DFT results

crystal & space group & system & lab value & functional & result \\
\hline
Ta$_8$Ni$_{15}$Pt$_8$ & P-4m2 & spin-restricted & - & r²SCAN & formation energy per atom -0.51 eV/atom \\
Al$_2$TiO$_5$ & Pnma & - & Al2TiO5 (Cmcm): density 3.68 g/cm³ (theoretical full density) & r²SCAN & volumetric mass density 3.70 g/cm3; decomposition energy ΔE$_d$ (compound minus competing phases) 41 meV atom⁻¹; E$_{coh}$ per atom 6.53 eV/atom \\
Ta3Ni7Te2 & P-4m2 & (001) surface, no spin & - & r²SCAN & γ$_{surf}$ 0.06 J/m2 \\
AcBiO$_2$Te(116) surface & I4mm & - & - & r²SCAN+rVV10 & γ$_{surf}$ 0.80 J/m2 \\
BeSiSb2 & I-42d & interstitial H & - & r²SCAN+rVV10, against HSE06's band edges & position of the defect's donor level below E$_{CBM}$ 0.56 eV; acceptor transition level relative to the valence band maximum 0.36 eV; deepest defect level measured from the nearest band edge 0.36 eV; formation energy of H_i⁺ at the VBM 1.61 eV \\
alumotantite (AlTaO$_4$) & - & (110) face & - & r²SCAN & γ$_{surf}$ 1.41 J/m2 \\
AlTaN$_2$ & P6$_3$/mmc & - & - & r²SCAN & net magnetic moment μ 0.00 μ_B/atom \\
BN & R3m & (11-20) surface & - & r²SCAN+rVV10 & E$_{vac}$ − E$_{VBM}$ 6.09 eV \\
KCa$_2$YTe$_4$ & Cmmm & - & - & r²SCAN+rVV10 & formation energy per atom -1.78 eV/atom \\
Sb$_2$Se$_3$ & P2$_1$/m & - & Sb2Se3 (Pnma): cohesive energy 2.82 eV per atom (heats of formation); Sb2Se3 (orthorhombic, Pnma): density 5.81 g/cm³ (298 K) & r²SCAN+rVV10 & volumetric mass density 5.58 g/cm3; decomposition energy ΔE$_d$ (compound minus competing phases) 23 meV atom⁻¹; E$_{coh}$ per atom 3.01 eV/atom \\
Nb$_3$V$_5$O$_{20}$ & P4 & - & - & r²SCAN+rVV10 & formation energy per atom -2.67 eV/atom \\
CoPd2 & I4/mmm & (001) surface, slab: large & - & r²SCAN & E$_{ad}$ of O using r²SCAN 1.49 eV \\
Sr2Pd2In & C2/c & - & - & r²SCAN+rVV10 & bulk elastic modulus 58 GPa \\
Ca$_4$MgTe$_3$Se$_2$ & C2/m & - & - & r²SCAN & calculated direct band gap 2.72 eV \\
BaMoO$_4$ & Pna2$_1$ & - & - & r²SCAN+U, of the electrons alone, at long wavelengths & refractive index anisotropy (Δn) 0.028; RI 1.805 \\
LuNiSi$_2$(001) surface & Cmcm & spin-restricted & - & r²SCAN & E$_{vac}$ − E$_F$ 4.27 eV \\